Relaxed structures from a DFT study of the reaction O-H* + MgCp2 → O-Mg(C5H5)* + CpH (first ligand exchange) on hydroxylated wurtzite ZnO(10-10), with 3.0 terminal OH, 3.0 bridging OH and 3.0 H2O per nm²

They can include metastable forms and reference structures, such as a clean host or a free molecule. Learned potentials proposed many of the starting structures, and made any amorphous part.

A slab (C10H42MgO80Zn64), relaxed in r2SCAN+rVV10 with the first 88 atoms held:
197
Lattice="12.9027 0 0 0 10.3924 0 0 0 30" pbc="T T F"
H 1.854 4.167 6.003
H 8.318 4.17 6.008
H 1.847 9.373 6
H 8.319 9.37 6.008
H 6.069 4.037 6.57
H 12.515 4.037 6.569
H 6.075 9.238 6.571
H 12.517 9.236 6.568
O 1.286 4.003 6.761
O 5.088 4.026 6.765
O 7.744 4.007 6.762
O 11.533 4.026 6.764
O 1.282 9.206 6.76
O 5.092 9.226 6.764
O 7.747 9.205 6.763
O 11.533 9.224 6.76
H 4.942 3.122 7.176
H 11.389 3.121 7.174
H 4.946 8.321 7.171
H 11.388 8.32 7.169
H 1.544 2.453 7.562
H 7.999 2.456 7.565
H 1.546 7.647 7.561
H 8.002 7.651 7.565
O 4.84 1.925 8.349
O 11.291 1.925 8.347
Zn 1.596 5.087 8.326
Zn 8.048 5.091 8.327
O 4.841 7.121 8.347
O 11.292 7.121 8.347
Zn 1.595 10.286 8.326
Zn 8.048 10.287 8.33
Zn 4.858 0.016 8.387
Zn 11.307 0.016 8.384
O 1.598 1.899 8.387
O 8.049 1.902 8.389
Zn 4.857 5.212 8.388
Zn 11.308 5.212 8.388
O 1.599 7.095 8.386
O 8.051 7.097 8.39
Zn 3.285 2.573 9.286
Zn 6.37 2.577 9.334
Zn 9.738 2.574 9.289
Zn 12.822 2.575 9.333
O 3.223 4.545 9.29
O 9.675 4.546 9.292
Zn 3.287 7.769 9.285
Zn 6.372 7.772 9.333
Zn 9.739 7.77 9.288
Zn 12.823 7.772 9.332
O 3.223 9.742 9.289
O 9.676 9.742 9.292
O 0.008 4.541 9.365
O 6.46 4.542 9.366
O 0.007 9.737 9.365
O 6.46 9.737 9.367
O 3.217 1.942 11.145
O 9.669 1.943 11.146
O 3.217 7.139 11.144
O 9.669 7.139 11.147
O 0 1.941 11.18
O 6.451 1.942 11.181
Zn 0.002 5.164 11.217
Zn 3.221 5.161 11.169
Zn 6.453 5.164 11.218
Zn 9.673 5.161 11.171
O 0 7.138 11.18
O 6.451 7.138 11.181
Zn 0.001 10.359 11.217
Zn 3.221 10.357 11.169
Zn 6.452 10.36 11.218
Zn 9.673 10.357 11.171
Zn 1.617 2.58 12.08
Zn 4.825 2.575 12.082
Zn 8.068 2.58 12.08
Zn 11.278 2.576 12.082
O 1.624 4.546 12.136
O 4.824 4.545 12.131
O 8.075 4.546 12.136
O 11.277 4.545 12.132
Zn 1.617 7.776 12.079
Zn 4.826 7.771 12.081
Zn 8.068 7.777 12.08
Zn 11.279 7.772 12.082
O 1.623 9.742 12.136
O 4.824 9.74 12.131
O 8.075 9.743 12.136
O 11.276 9.74 12.132
O 8.052 1.966 13.949
O 1.605 1.963 13.95
O 4.838 1.959 13.951
O 11.286 1.964 13.957
Zn 1.61 5.195 13.985
Zn 4.829 5.182 13.987
Zn 8.056 5.196 13.983
Zn 11.284 5.193 13.979
O 1.603 7.161 13.963
O 4.831 7.153 13.957
O 8.081 7.162 13.956
O 11.286 7.16 13.965
Zn 1.624 10.382 13.99
Zn 4.834 10.378 13.983
Zn 8.065 10.389 13.985
Zn 11.285 10.381 13.983
Zn 0.001 2.57 14.9
Zn 3.222 2.598 14.873
Zn 6.446 2.572 14.909
Zn 9.662 2.587 14.874
O 6.451 4.548 14.908
O 3.211 4.573 14.932
O 9.673 4.565 14.921
O 12.896 4.551 14.92
Zn 3.219 7.757 14.919
Zn 6.457 7.786 14.879
Zn 9.681 7.783 14.931
Zn 12.894 7.791 14.916
O 3.227 9.729 14.902
O 0.004 9.764 14.903
O 6.456 9.762 14.909
O 9.67 9.753 14.905
O 3.231 1.952 16.704
O 9.644 1.966 16.721
Zn 9.65 5.247 16.735
Zn 12.897 5.238 16.735
O 6.472 7.152 16.723
Zn 3.324 10.379 16.745
O 6.451 1.96 16.782
O 12.89 1.961 16.778
Zn 3.288 5.177 16.801
Zn 6.362 5.191 16.757
O 3.219 7.142 16.797
O 9.685 7.183 16.807
O 12.9 7.173 16.784
Zn 6.392 10.38 16.771
Zn 9.746 10.374 16.756
Zn 12.836 10.361 16.771
O 1.629 9.738 17.641
Zn 1.634 2.435 17.744
Zn 11.261 2.531 17.683
Zn 4.824 2.615 17.709
O 1.589 4.466 17.681
O 4.836 4.525 17.735
O 8.054 4.519 17.705
O 11.271 4.504 17.668
Zn 4.86 7.814 17.702
O 4.853 9.717 17.715
O 8.068 9.717 17.694
O 11.288 9.736 17.707
Zn 8.053 2.511 17.773
Zn 1.615 7.743 17.767
Zn 8.054 7.716 17.788
Zn 11.302 7.828 17.87
H 7.995 5.093 18.524
H 11.278 5.089 18.497
H 1.677 10.268 18.49
H 8.108 10.279 18.515
H 1.563 4.76 18.619
H 4.779 0.526 18.916
H 4.927 5.723 18.926
H 11.165 0.535 18.956
O 1.982 1.333 19.28
O 4.608 1.428 19.312
O 8.373 1.419 19.321
O 11.001 1.451 19.323
O 11.39 6.46 19.288
O 5.072 6.631 19.322
O 7.731 6.592 19.315
H 3.613 1.408 19.477
H 10.016 1.452 19.526
H 6.055 6.64 19.521
O 1.459 7.058 19.536
H 0.142 3.183 19.942
H 10.647 6.697 19.879
H 2.293 6.802 19.946
H 1.553 1.607 20.099
H 7.828 1.564 20.1
H 2.799 3.821 20.107
H 8.279 6.791 20.084
H 9.606 9.38 20.124
H 12.209 9.913 20.541
C 0.62 3.858 20.642
C 1.994 4.187 20.735
Mg 12.845 6.565 20.679
C 10.269 8.848 20.795
C 11.63 9.128 21.006
C 12.845 4.497 21.707
C 9.899 7.787 21.662
C 2.164 5.043 21.84
H 8.897 7.41 21.832
H 11.808 4.35 21.975
C 12.106 8.255 22.016
H 3.102 5.46 22.178
C 0.909 5.235 22.447
C 11.027 7.422 22.416
H 0.159 8.342 22.523
H 11.047 6.694 23.215
H 0.722 5.777 23.364

A slab (C10H42MgO80Zn64), relaxed in r2SCAN+rVV10 with the first 88 atoms held:
197
Lattice="12.9027 0 0 0 10.3924 0 0 0 30" pbc="T T F"
H 1.854 4.167 6.003
H 8.318 4.17 6.008
H 1.847 9.373 6
H 8.319 9.37 6.008
H 6.069 4.037 6.57
H 12.515 4.037 6.569
H 6.075 9.238 6.571
H 12.517 9.236 6.568
O 1.286 4.003 6.761
O 5.088 4.026 6.765
O 7.744 4.007 6.762
O 11.533 4.026 6.764
O 1.282 9.206 6.76
O 5.092 9.226 6.764
O 7.747 9.205 6.763
O 11.533 9.224 6.76
H 4.942 3.122 7.176
H 11.389 3.121 7.174
H 4.946 8.321 7.171
H 11.388 8.32 7.169
H 1.544 2.453 7.562
H 7.999 2.456 7.565
H 1.546 7.647 7.561
H 8.002 7.651 7.565
O 4.84 1.925 8.349
O 11.291 1.925 8.347
Zn 1.596 5.087 8.326
Zn 8.048 5.091 8.327
O 4.841 7.121 8.347
O 11.292 7.121 8.347
Zn 1.595 10.286 8.326
Zn 8.048 10.287 8.33
Zn 4.858 0.016 8.387
Zn 11.307 0.016 8.384
O 1.598 1.899 8.387
O 8.049 1.902 8.389
Zn 4.857 5.212 8.388
Zn 11.308 5.212 8.388
O 1.599 7.095 8.386
O 8.051 7.097 8.39
Zn 3.285 2.573 9.286
Zn 6.37 2.577 9.334
Zn 9.738 2.574 9.289
Zn 12.822 2.575 9.333
O 3.223 4.545 9.29
O 9.675 4.546 9.292
Zn 3.287 7.769 9.285
Zn 6.372 7.772 9.333
Zn 9.739 7.77 9.288
Zn 12.823 7.772 9.332
O 3.223 9.742 9.289
O 9.676 9.742 9.292
O 0.008 4.541 9.365
O 6.46 4.542 9.366
O 0.007 9.737 9.365
O 6.46 9.737 9.367
O 3.217 1.942 11.145
O 9.669 1.943 11.146
O 3.217 7.139 11.144
O 9.669 7.139 11.147
O 0 1.941 11.18
O 6.451 1.942 11.181
Zn 0.002 5.164 11.217
Zn 3.221 5.161 11.169
Zn 6.453 5.164 11.218
Zn 9.673 5.161 11.171
O 0 7.138 11.18
O 6.451 7.138 11.181
Zn 0.001 10.359 11.217
Zn 3.221 10.357 11.169
Zn 6.452 10.36 11.218
Zn 9.673 10.357 11.171
Zn 1.617 2.58 12.08
Zn 4.825 2.575 12.082
Zn 8.068 2.58 12.08
Zn 11.278 2.576 12.082
O 1.624 4.546 12.136
O 4.824 4.545 12.131
O 8.075 4.546 12.136
O 11.277 4.545 12.132
Zn 1.617 7.776 12.079
Zn 4.826 7.771 12.081
Zn 8.068 7.777 12.08
Zn 11.279 7.772 12.082
O 1.623 9.742 12.136
O 4.824 9.74 12.131
O 8.075 9.743 12.136
O 11.276 9.74 12.132
O 8.056 1.966 13.95
O 1.592 1.964 13.95
O 4.845 1.964 13.953
O 11.289 1.961 13.955
Zn 1.605 5.196 13.986
Zn 4.838 5.194 13.978
Zn 8.065 5.195 13.984
Zn 11.292 5.181 13.989
O 1.614 7.162 13.963
O 4.839 7.161 13.964
O 8.041 7.161 13.956
O 11.293 7.152 13.956
Zn 1.602 10.383 13.989
Zn 4.842 10.381 13.981
Zn 8.068 10.389 13.986
Zn 11.288 10.38 13.982
Zn 3.214 2.59 14.853
Zn 6.456 2.572 14.906
Zn 9.669 2.585 14.886
Zn 12.893 2.585 14.912
O 0.007 4.562 14.937
O 3.225 4.567 14.92
O 6.447 4.553 14.923
O 9.669 4.559 14.91
Zn 3.227 7.78 14.916
Zn 6.443 7.794 14.928
Zn 9.666 7.776 14.882
Zn 12.901 7.767 14.918
O 3.222 9.748 14.883
O 9.673 9.749 14.902
O 12.898 9.743 14.911
O 6.459 9.767 14.916
O 3.223 1.963 16.693
O 9.651 1.959 16.729
Zn 3.217 5.238 16.738
Zn 6.468 5.245 16.735
O 9.655 7.15 16.726
Zn 3.309 10.373 16.729
Zn 9.75 10.386 16.75
O 6.458 1.968 16.785
O 12.877 1.959 16.779
Zn 9.754 5.189 16.763
Zn 12.828 5.175 16.808
O 0 7.143 16.795
O 3.222 7.172 16.786
O 6.44 7.182 16.803
Zn 6.398 10.367 16.784
Zn 12.813 10.377 16.769
O 1.614 9.75 17.619
Zn 1.613 2.439 17.731
Zn 4.82 2.538 17.675
Zn 11.257 2.616 17.719
O 1.63 4.472 17.689
O 4.844 4.513 17.681
O 8.057 4.512 17.708
O 11.28 4.524 17.739
Zn 11.265 7.817 17.708
O 4.837 9.731 17.697
O 8.077 9.713 17.694
O 11.278 9.722 17.721
Zn 8.075 2.506 17.786
Zn 8.073 7.717 17.786
Zn 1.601 7.752 17.761
Zn 4.822 7.824 17.857
H 4.834 5.095 18.509
H 8.119 5.091 18.525
H 1.661 10.266 18.473
H 8.127 10.28 18.516
H 1.637 4.746 18.636
H 4.754 0.528 18.931
H 11.183 0.525 18.93
H 11.193 5.731 18.943
O 1.951 1.341 19.274
O 4.569 1.44 19.304
O 8.362 1.39 19.322
O 11.026 1.431 19.324
O 4.735 6.487 19.313
O 8.378 6.578 19.306
O 11.034 6.64 19.326
H 3.569 1.413 19.459
H 10.048 1.432 19.529
H 10.05 6.64 19.515
O 1.761 7.215 19.572
H 5.497 6.716 19.882
H 0.349 3.793 19.983
H 0.958 6.859 19.975
H 7.802 1.517 20.094
H 1.501 1.602 20.085
H 7.836 6.782 20.078
H 6.383 9.5 20.051
H 3.037 3.375 20.185
C 1.043 4.277 20.664
Mg 3.284 6.726 20.689
H 3.794 9.872 20.691
C 2.436 4.06 20.765
C 5.816 8.935 20.781
C 4.462 9.129 21.103
C 6.323 7.908 21.617
C 0.666 5.187 21.674
H 7.361 7.61 21.714
C 2.917 4.82 21.86
H 12.566 5.546 21.858
C 4.129 8.233 22.154
H 3.907 4.74 22.293
C 1.81 5.521 22.415
C 5.287 7.473 22.461
H 3.218 8.265 22.742
H 1.834 6.14 23.301
H 5.377 6.746 23.256

A slab (C10H42MgO80Zn64), relaxed in r2SCAN+rVV10 with the first 88 atoms held:
197
Lattice="12.9027 0 0 0 10.3924 0 0 0 30" pbc="T T F"
H 1.854 4.167 6.003
H 8.318 4.17 6.008
H 1.847 9.373 6
H 8.319 9.37 6.008
H 6.069 4.037 6.57
H 12.515 4.037 6.569
H 6.075 9.238 6.571
H 12.517 9.236 6.568
O 1.286 4.003 6.761
O 5.088 4.026 6.765
O 7.744 4.007 6.762
O 11.533 4.026 6.764
O 1.282 9.206 6.76
O 5.092 9.226 6.764
O 7.747 9.205 6.763
O 11.533 9.224 6.76
H 4.942 3.122 7.176
H 11.389 3.121 7.174
H 4.946 8.321 7.171
H 11.388 8.32 7.169
H 1.544 2.453 7.562
H 7.999 2.456 7.565
H 1.546 7.647 7.561
H 8.002 7.651 7.565
O 4.84 1.925 8.349
O 11.291 1.925 8.347
Zn 1.596 5.087 8.326
Zn 8.048 5.091 8.327
O 4.841 7.121 8.347
O 11.292 7.121 8.347
Zn 1.595 10.286 8.326
Zn 8.048 10.287 8.33
Zn 4.858 0.016 8.387
Zn 11.307 0.016 8.384
O 1.598 1.899 8.387
O 8.049 1.902 8.389
Zn 4.857 5.212 8.388
Zn 11.308 5.212 8.388
O 1.599 7.095 8.386
O 8.051 7.097 8.39
Zn 3.285 2.573 9.286
Zn 6.37 2.577 9.334
Zn 9.738 2.574 9.289
Zn 12.822 2.575 9.333
O 3.223 4.545 9.29
O 9.675 4.546 9.292
Zn 3.287 7.769 9.285
Zn 6.372 7.772 9.333
Zn 9.739 7.77 9.288
Zn 12.823 7.772 9.332
O 3.223 9.742 9.289
O 9.676 9.742 9.292
O 0.008 4.541 9.365
O 6.46 4.542 9.366
O 0.007 9.737 9.365
O 6.46 9.737 9.367
O 3.217 1.942 11.145
O 9.669 1.943 11.146
O 3.217 7.139 11.144
O 9.669 7.139 11.147
O 0 1.941 11.18
O 6.451 1.942 11.181
Zn 0.002 5.164 11.217
Zn 3.221 5.161 11.169
Zn 6.453 5.164 11.218
Zn 9.673 5.161 11.171
O 0 7.138 11.18
O 6.451 7.138 11.181
Zn 0.001 10.359 11.217
Zn 3.221 10.357 11.169
Zn 6.452 10.36 11.218
Zn 9.673 10.357 11.171
Zn 1.617 2.58 12.08
Zn 4.825 2.575 12.082
Zn 8.068 2.58 12.08
Zn 11.278 2.576 12.082
O 1.624 4.546 12.136
O 4.824 4.545 12.131
O 8.075 4.546 12.136
O 11.277 4.545 12.132
Zn 1.617 7.776 12.079
Zn 4.826 7.771 12.081
Zn 8.068 7.777 12.08
Zn 11.279 7.772 12.082
O 1.623 9.742 12.136
O 4.824 9.74 12.131
O 8.075 9.743 12.136
O 11.276 9.74 12.132
O 1.592 1.966 13.95
O 8.057 1.969 13.95
Zn 8.079 -0.001 13.983
O 4.841 1.964 13.957
O 11.291 1.958 13.955
Zn 1.606 5.191 13.987
Zn 4.836 5.195 13.98
Zn 8.059 5.192 13.988
Zn 11.288 5.184 13.985
O 1.604 7.157 13.958
O 4.836 7.162 13.964
O 8.05 7.158 13.953
O 11.295 7.156 13.959
Zn 1.596 10.387 13.985
Zn 4.841 10.38 13.981
Zn 11.294 10.376 13.988
Zn 3.21 2.59 14.862
Zn 6.456 2.582 14.898
Zn 9.674 2.584 14.886
Zn 12.894 2.576 14.922
O 0.001 4.554 14.922
O 3.228 4.566 14.922
O 6.441 4.562 14.938
O 9.667 4.558 14.907
Zn 0.001 7.772 14.929
Zn 3.215 7.778 14.907
Zn 6.448 7.786 14.914
Zn 9.67 7.777 14.887
O 0 9.749 14.929
O 3.215 9.746 14.872
O 6.467 9.759 14.897
O 9.677 9.75 14.91
O 3.192 1.962 16.703
O 9.657 1.956 16.729
Zn 3.207 5.235 16.746
O 9.658 7.154 16.734
Zn 3.275 10.377 16.713
O 12.888 1.949 16.79
O 6.472 1.978 16.775
Zn 6.453 5.227 16.766
Zn 9.751 5.192 16.757
Zn 12.823 5.186 16.781
O 0.005 7.154 16.803
O 3.208 7.169 16.772
O 6.453 7.167 16.79
Zn 6.429 10.384 16.751
Zn 9.762 10.383 16.761
Zn 12.836 10.368 16.797
O 4.846 9.76 17.625
Zn 4.814 2.472 17.672
Zn 11.265 2.616 17.714
O 1.607 4.487 17.681
O 4.82 4.477 17.687
O 8.062 4.514 17.71
O 11.28 4.525 17.725
Zn 11.273 7.816 17.721
O 1.63 9.694 17.671
O 8.078 9.712 17.7
O 11.287 9.723 17.739
Zn 1.601 2.495 17.772
Zn 8.084 2.51 17.787
Zn 1.617 7.704 17.832
Zn 8.075 7.715 17.787
Zn 4.836 7.847 17.762
H 1.601 5.043 18.518
H 8.124 5.089 18.529
H 1.697 10.238 18.504
H 8.117 10.278 18.522
H 4.806 4.746 18.639
H 4.748 0.42 18.826
H 11.181 0.535 18.944
H 11.18 5.708 18.908
O 4.628 1.319 19.279
O 1.973 1.409 19.292
O 8.362 1.406 19.329
O 11.025 1.444 19.33
O 8.374 6.585 19.315
O 11.038 6.612 19.32
O 1.663 6.467 19.351
H 3.652 1.352 19.496
H 10.046 1.448 19.535
H 10.06 6.624 19.525
O 4.618 7.077 19.48
H 5.367 6.617 19.888
H 0.881 6.681 19.891
H 6.206 3.645 19.979
H 1.441 1.486 20.09
H 7.799 1.565 20.093
H 7.813 6.694 20.089
H 0.3 9.43 20.108
H 3.528 3.333 20.236
C 5.545 4.221 20.619
Mg 3.112 6.845 20.705
H 2.883 10.022 20.674
C 4.154 4.049 20.75
C 0.926 8.958 20.857
C 2.277 9.26 21.139
C 5.962 5.189 21.565
C 0.506 7.945 21.746
C 3.706 4.901 21.79
H 6.984 5.482 21.768
H 12.421 7.505 21.782
C 2.683 8.453 22.234
H 2.726 4.859 22.254
C 4.836 5.598 22.295
C 1.584 7.627 22.592
H 3.618 8.545 22.771
H 4.839 6.272 23.141
H 1.56 6.933 23.421

A slab (C10H42MgO80Zn64), relaxed in r2SCAN+rVV10 with the first 88 atoms held:
197
Lattice="12.9027 0 0 0 10.3924 0 0 0 30" pbc="T T F"
H 1.854 4.167 6.003
H 8.318 4.17 6.008
H 1.847 9.373 6
H 8.319 9.37 6.009
H 6.069 4.037 6.57
H 12.515 4.037 6.569
H 6.075 9.238 6.571
H 12.516 9.236 6.568
O 1.286 4.004 6.761
O 5.088 4.026 6.765
O 7.744 4.007 6.762
O 11.533 4.026 6.764
O 1.282 9.206 6.76
O 5.092 9.226 6.764
O 7.748 9.205 6.763
O 11.533 9.224 6.76
H 4.942 3.122 7.176
H 11.389 3.121 7.174
H 4.946 8.321 7.171
H 11.388 8.32 7.169
H 1.544 2.453 7.562
H 7.999 2.456 7.565
H 1.546 7.647 7.561
H 8.002 7.651 7.565
O 4.84 1.925 8.349
O 11.291 1.925 8.347
Zn 1.596 5.087 8.326
Zn 8.048 5.091 8.327
O 4.842 7.121 8.347
O 11.292 7.121 8.347
Zn 1.596 10.286 8.326
Zn 8.048 10.287 8.33
Zn 4.858 0.016 8.388
Zn 11.308 0.016 8.384
O 1.598 1.9 8.387
O 8.049 1.902 8.39
Zn 4.858 5.212 8.388
Zn 11.308 5.212 8.388
O 1.599 7.095 8.386
O 8.051 7.097 8.39
Zn 3.285 2.573 9.286
Zn 6.37 2.577 9.334
Zn 9.738 2.574 9.288
Zn 12.822 2.575 9.333
O 3.223 4.545 9.29
O 9.675 4.546 9.292
Zn 3.287 7.769 9.285
Zn 6.372 7.772 9.333
Zn 9.739 7.77 9.288
Zn 12.823 7.772 9.332
O 3.223 9.742 9.289
O 9.676 9.742 9.292
O 0.008 4.541 9.365
O 6.46 4.542 9.366
O 0.007 9.737 9.365
O 6.46 9.737 9.367
O 3.217 1.942 11.145
O 9.669 1.943 11.146
O 3.217 7.139 11.144
O 9.669 7.139 11.147
O 0 1.941 11.18
O 6.451 1.942 11.182
Zn 0.002 5.164 11.217
Zn 3.221 5.161 11.169
Zn 6.453 5.164 11.218
Zn 9.673 5.161 11.171
O 0 7.138 11.18
O 6.451 7.138 11.181
Zn 0.001 10.359 11.217
Zn 3.221 10.357 11.169
Zn 6.452 10.36 11.218
Zn 9.673 10.357 11.171
Zn 1.617 2.58 12.08
Zn 4.825 2.576 12.082
Zn 8.068 2.58 12.08
Zn 11.278 2.576 12.082
O 1.624 4.546 12.136
O 4.824 4.545 12.131
O 8.075 4.546 12.136
O 11.277 4.545 12.132
Zn 1.617 7.776 12.079
Zn 4.826 7.771 12.081
Zn 8.068 7.777 12.08
Zn 11.279 7.772 12.082
O 1.624 9.742 12.136
O 4.824 9.74 12.131
O 8.075 9.743 12.136
O 11.276 9.74 12.132
O 8.05 1.962 13.95
O 8.047 7.156 13.946
O 11.291 7.152 13.949
O 1.607 1.962 13.951
O 4.84 1.958 13.952
O 11.293 1.958 13.953
Zn 1.612 5.192 13.99
Zn 4.832 5.189 13.985
Zn 8.057 5.189 13.986
Zn 11.294 5.181 13.983
O 1.615 7.161 13.959
O 4.824 7.162 13.971
Zn 1.62 10.383 13.993
Zn 4.832 10.376 13.986
Zn 8.061 10.387 13.987
Zn 11.292 10.379 13.983
Zn -0.001 2.574 14.908
Zn 3.222 2.601 14.87
Zn 6.448 2.574 14.909
Zn 9.669 2.578 14.876
O 9.671 4.55 14.893
O 0.006 4.55 14.918
O 3.22 4.578 14.937
O 6.447 4.552 14.917
Zn 3.21 7.767 14.934
Zn 6.449 7.785 14.9
Zn 9.667 7.779 14.867
Zn 12.901 7.78 14.895
O 3.225 9.739 14.919
O 0.005 9.756 14.916
O 6.453 9.761 14.923
O 9.672 9.75 14.901
O 3.234 1.968 16.707
O 9.659 1.956 16.723
Zn 9.745 5.182 16.736
O 9.658 7.144 16.708
Zn 9.749 10.384 16.749
Zn 3.315 0.003 16.763
Zn 6.395 -0.001 16.784
O 6.451 1.972 16.788
O 12.891 1.958 16.781
Zn 3.284 5.199 16.795
Zn 6.396 5.184 16.767
Zn 12.831 5.186 16.771
O 12.89 7.15 16.755
O 3.187 7.167 16.828
O 6.459 7.154 16.765
Zn 12.832 10.377 16.78
Zn 1.625 2.471 17.734
Zn 4.824 2.639 17.7
Zn 11.266 2.618 17.704
O 1.607 4.495 17.691
O 8.069 4.512 17.689
O 11.282 4.529 17.715
O 4.841 4.557 17.747
Zn 4.847 7.836 17.696
Zn 11.263 7.822 17.667
O 1.625 9.738 17.675
O 4.851 9.737 17.736
O 8.071 9.7 17.69
O 11.283 9.726 17.721
Zn 8.075 2.507 17.768
Zn 1.569 7.739 17.796
Zn 8.075 7.692 17.758
H 8.136 5.081 18.505
H 1.664 10.282 18.511
H 8.12 10.255 18.515
H 1.585 4.833 18.61
H 4.92 5.646 18.849
H 11.179 5.684 18.841
H 11.183 0.535 18.925
H 4.789 0.583 18.955
O 1.975 1.396 19.28
O 8.37 1.409 19.32
O 11.026 1.44 19.32
O 4.603 1.486 19.327
O 5.062 6.572 19.271
O 8.434 6.608 19.31
O 11.081 6.594 19.276
H 10.045 1.446 19.516
H 3.605 1.456 19.488
H 10.11 6.632 19.519
O 1.181 6.954 19.503
H 0.257 6.674 19.554
H 3.589 9.235 19.845
H 0.272 3.639 19.965
H 4.493 6.678 20.049
H 7.828 6.731 20.045
H 7.804 1.567 20.08
H 1.567 1.694 20.101
H 2.99 3.712 20.153
C 0.866 4.1 20.747
C 2.274 4.155 20.834
C 3.267 8.964 20.842
H 1.261 9.918 20.999
Mg 1.965 6.996 21.293
C 2.054 9.348 21.458
H 5.03 7.852 21.664
C 0.327 4.785 21.85
C 4.019 8.217 21.791
C 2.616 4.864 22.006
H 12.178 4.911 22.065
H 3.608 4.961 22.425
C 1.395 5.247 22.648
C 2.057 8.842 22.782
C 3.272 8.153 22.988
H 1.274 8.982 23.513
H 1.311 5.696 23.629
H 3.574 7.654 23.897

A slab (H32O80Zn64), relaxed in r2SCAN+rVV10 with the first 88 atoms held:
176
Lattice="12.9027 0 0 0 10.3924 0 0 0 30" pbc="T T F"
H 1.854 4.167 6.003
H 8.318 4.17 6.008
H 1.847 9.373 6
H 8.319 9.37 6.009
H 6.069 4.037 6.57
H 12.515 4.037 6.569
H 6.075 9.238 6.571
H 12.516 9.236 6.568
O 1.286 4.004 6.761
O 5.088 4.026 6.765
O 7.744 4.007 6.762
O 11.533 4.026 6.764
O 1.282 9.206 6.76
O 5.092 9.226 6.764
O 7.748 9.205 6.763
O 11.533 9.224 6.76
H 4.942 3.122 7.176
H 11.389 3.121 7.174
H 4.946 8.321 7.171
H 11.388 8.32 7.169
H 1.544 2.453 7.562
H 7.999 2.456 7.565
H 1.546 7.647 7.561
H 8.002 7.651 7.565
O 4.84 1.925 8.349
O 11.291 1.925 8.347
Zn 1.596 5.087 8.326
Zn 8.048 5.091 8.327
O 4.842 7.121 8.347
O 11.292 7.121 8.347
Zn 1.596 10.286 8.326
Zn 8.048 10.287 8.33
Zn 4.858 0.016 8.388
Zn 11.308 0.016 8.384
O 1.598 1.9 8.387
O 8.049 1.902 8.39
Zn 4.858 5.212 8.388
Zn 11.308 5.212 8.388
O 1.599 7.095 8.386
O 8.051 7.097 8.39
Zn 3.285 2.573 9.286
Zn 6.37 2.577 9.334
Zn 9.738 2.574 9.288
Zn 12.822 2.575 9.333
O 3.223 4.545 9.29
O 9.675 4.546 9.292
Zn 3.287 7.769 9.285
Zn 6.372 7.772 9.333
Zn 9.739 7.77 9.288
Zn 12.823 7.772 9.332
O 3.223 9.742 9.289
O 9.676 9.742 9.292
O 0.008 4.541 9.365
O 6.46 4.542 9.366
O 0.007 9.737 9.365
O 6.46 9.737 9.367
O 3.217 1.942 11.145
O 9.669 1.943 11.146
O 3.217 7.139 11.144
O 9.669 7.139 11.147
O 0 1.941 11.18
O 6.451 1.942 11.182
Zn 0.002 5.164 11.217
Zn 3.221 5.161 11.169
Zn 6.453 5.164 11.218
Zn 9.673 5.161 11.171
O 0 7.138 11.18
O 6.451 7.138 11.181
Zn 0.001 10.359 11.217
Zn 3.221 10.357 11.169
Zn 6.452 10.36 11.218
Zn 9.673 10.357 11.171
Zn 1.617 2.58 12.08
Zn 4.825 2.576 12.082
Zn 8.068 2.58 12.08
Zn 11.278 2.576 12.082
O 1.624 4.546 12.136
O 4.824 4.545 12.131
O 8.075 4.546 12.136
O 11.277 4.545 12.132
Zn 1.617 7.776 12.079
Zn 4.826 7.771 12.081
Zn 8.068 7.777 12.08
Zn 11.279 7.772 12.082
O 1.624 9.742 12.136
O 4.824 9.74 12.131
O 8.075 9.743 12.136
O 11.276 9.74 12.132
O 8.064 7.159 13.943
O 1.626 1.961 13.954
O 4.818 1.959 13.957
O 8.074 1.965 13.952
O 11.286 1.961 13.955
Zn 1.624 5.185 13.996
Zn 4.818 5.182 13.986
Zn 8.07 5.193 13.983
Zn 11.287 5.183 13.985
O 1.62 7.157 13.959
O 4.817 7.154 13.957
O 11.285 7.155 13.953
Zn 1.619 10.382 13.993
Zn 4.811 10.378 13.984
Zn 8.065 10.39 13.986
Zn 11.288 10.382 13.982
Zn 0.009 2.588 14.879
Zn 3.218 2.576 14.935
Zn 6.447 2.586 14.863
Zn 9.678 2.575 14.908
O 9.67 4.549 14.917
O 0.001 4.564 14.912
O 3.223 4.553 14.945
O 6.454 4.561 14.897
Zn 0.003 7.768 14.896
Zn 3.216 7.77 14.935
Zn 6.445 7.779 14.865
Zn 9.671 7.792 14.876
O 0.001 9.744 14.902
O 3.215 9.749 14.945
O 6.444 9.753 14.887
O 9.671 9.766 14.922
Zn 6.353 0 16.73
O 0.013 1.952 16.724
O 6.457 1.966 16.714
Zn 6.375 5.196 16.74
O 6.47 7.159 16.722
O 9.65 7.159 16.728
Zn 9.751 0.004 16.776
O 3.226 1.949 16.807
O 9.687 1.975 16.788
Zn 3.285 5.18 16.814
Zn 9.752 5.196 16.752
Zn 12.855 5.186 16.779
O 3.227 7.156 16.806
O 12.886 7.159 16.761
Zn 3.278 10.369 16.808
Zn 12.828 10.379 16.752
Zn 8.052 2.49 17.738
Zn 4.853 2.632 17.703
Zn 11.321 2.638 17.698
O 1.61 4.498 17.695
O 4.861 4.541 17.739
O 8.065 4.518 17.704
O 11.286 4.55 17.734
Zn 8.058 7.749 17.71
Zn 4.853 7.817 17.709
Zn 11.276 7.826 17.672
O 1.592 9.689 17.709
O 4.845 9.728 17.738
O 8.048 9.748 17.666
O 11.286 9.734 17.734
Zn 1.6 2.518 17.776
Zn 1.597 7.686 17.816
H 1.584 5.131 18.514
H 1.54 10.255 18.526
H 8.001 10.3 18.493
H 8.061 4.976 18.566
H 4.95 0.535 18.911
H 11.385 0.547 18.91
H 5.029 5.719 18.92
H 11.141 5.705 18.861
O 1.28 1.404 19.32
O 5.096 1.44 19.32
O 7.761 1.425 19.32
O 11.536 1.449 19.32
O 1.615 6.462 19.268
O 5.239 6.622 19.308
O 10.971 6.609 19.29
H 6.216 6.615 19.44
O 8.082 6.79 19.393
H 6.074 1.455 19.519
H 12.521 1.453 19.51
H 10.002 6.62 19.46
H 0.948 6.587 19.948
H 1.837 1.567 20.085
H 8.353 1.586 20.059
H 8.077 7.316 20.198
